First-principles data

1. TiWHfC3 in P3m1, in the unit cell of HfWVC3: r2SCAN DOS near EF (about ±0.2 eV) 0.226 states/eV per atom